Simulation summary

formula; space group; case; method; remark; result
Ag1 Cs1 Hf1 Te3; P2₁/m; interstitial H atom, defect formation energy minimized over growth conditions; r²SCAN+rVV10 with HSE06 band edges; further charges may be stable; "formation energy in the +1 charge state with the Fermi level at the valence band maximum 1.51 eV; formation energy in the -1 charge state with the Fermi level at the valence band maximum 1.88 eV"
F5 Mo1 Sn1(110) surface; C2/c; outermost layer Sn, subsurface 2 F; r²SCAN+U; -; direction-averaged surface stress (tensile positive) 0.2 N/m
Br2 Ga1(001) surface; Pnna; outermost layer 2 Br, subsurface Br2 Ga1, from the bulk band edges; r²SCAN+rVV10; -; ionization energy 6.88 eV
Ge1 O4 Ti1; P2₁/c; Ge-on-Ti antisite defect; r²SCAN with HSE06 band edges; Its formation energy is below zero at every Fermi level, so either the crystal takes up this defect in bulk, or a competing phase that would limit it isn't listed; "number of unpaired electrons in the +1 charge state 1; number of unpaired electrons in the 0 charge state 0.00"
B3 Ni1 W3(100) surface; Cmcm; outermost layer B3 Ni1 W3, subsurface B3 Ni1 W3; DFT-r2SCAN; -; surface formation energy 4.10 J/m^2
Pd1 Pr1 Zn1; P6̄2m; dilute-limit Si incorporation; DFT-r2SCAN; "it replaces Zn; with a chemical potential of -0.44 eV for the replaced atom"; solution energy relative to the elemental solute -0.81 eV
HfZrO4; Pc; Al on Zr's site next to Al on Zr's site, an ordered alloy; DFT-HSE06; the host may rearrange around Al_Zr–Al_Zr(0); pair binding energy (> 0 is attractive) for (Al(Zr)–Al(Zr))⁰ formed from Al(Zr)⁰ + Al(Zr)⁰ 1.40 eV
F5 Sr1 Y1; C2/c; O-for-F substitution, Wyckoff 4e, x = 0, y = 0.88, z = 0.25; r²SCAN with HSE06 band edges; -; "charge-state transition level (0/1-) referenced to the VBM 4.00 eV; charge-state transition level (0/1-) under the CBM 5.49 eV"
Ga1 La2 Ni4 P3(001) surface; P4̄m2; outermost layer La, subsurface P and, on the other side, outermost layer Ni, subsurface GaP; DFT-r2SCAN; -; "mean specific surface energy 1.53 J/m^2; mean tensile surface stress τ (in-plane average) 0.9 N/m"
Ag1 C2 N3(001) surface; Pnma; outermost layer N, subsurface CN and AgC, from the bulk band edges; DFT-HSE06; -; E_vac − E_CBM 2.39 eV
Cu2 O5 Sr2; Pbam; dilute-limit Si incorporation; DFT-r2SCAN; it replaces Cu; "ΔH_soln (at solute saturation) 1.18 eV; volume change ΔV 8.6 Å³ per solute atom"
Li1 Mn1 O4 P1(011) surface; Cmcm; outermost layer Li, subsurface 4 O, P and 2 Mn; r²SCAN+U; -; surface formation energy 0.75 J/m^2
B3 Ca4 Gd1 O10; Cm; neutral vacancy on the Ca sublattice, Ca-rich growth, Wyckoff site 4b at x = 0.12, y = 0.32, z = 0.33; DFT-r2SCAN; -; E_form 9.72 eV
In1 S6 Sm3(010) surface; Pnnm; outermost layer a half-occupied layer of In, subsurface S, from the bulk band edges; DFT-r2SCAN; 4f levels left out; E_vac − E_CBM 5.16 eV
Ga1 Lu5 S9; P1̄; Zr-for-Lu substitution, Wyckoff site 2i, x = 0.36, y = 0.16, z = 0.77; r²SCAN with HSE06 band edges; further charges may be stable; "number of unpaired electrons in the +1 charge state 0.00; number of unpaired electrons in the 0 charge state 1"
B2 Ba2 Cl1 Ho1 O6; P2₁/m; Mg-for-Ho substitution; r²SCAN with HSE06 band edges; "further charges may be stable; 4f levels left out"; "charge-state transition level (0/1-) referenced to the VBM 1.49 eV; charge-state transition level (0/1-) under the CBM 4.32 eV"
B1 Pt6(001) surface; C2/c; outermost layer 3 Pt, subsurface B; DFT-r2SCAN; -; E_vac − E_F 5.69 eV
Y0.967Ru0.033N; Fm-3m; random alloy; DFT-r2SCAN; -; mean abs. μ_spin in Ru spheres 0.66 Bohr magnetons
Ga1 Li1 O8 W2; P2/c; Tb-for-Li substitution; r²SCAN with HSE06 band edges; -; spectral width of the emission at T = 300 K (h⁺ capture, initial q = +1) 0.65 eV
Ba9In4; I4/m; (100) surface, ending in half a plane of Ba over In; DFT-r2SCAN; -; displacement of surface barium atoms away from the middle of the slab -0.07 Å
wurtzite CoO; -; interchange of one Co atom and one O atom, charge: 0; r²SCAN+U; -; formation energy of a close antisite pair 11.80 eV
P2 S6 Zn2; C2/m; Br-for-S substitution, 8j site at (0.25, 0.33, 0.25); DD-RSH-CAM; -; "charge-state transition level (1+/1-) referenced to the VBM 2.12 eV; charge-state transition level (1+/1-) under the CBM 1.59 eV"
Ag3 P1 S4(100) surface; Pmn2₁; outermost layer AgS, subsurface AgPS₂; DFT-r2SCAN; -; surface formation energy 0.32 J/m^2
ordered Ga₀.₅Al₀.₅Sb; I4̄2d; Pm-for-Ga substitution, defect formation energy minimized over growth conditions; r²SCAN+rVV10 with HSE06 band edges; -; E_form (E_F at midgap) 2.44 eV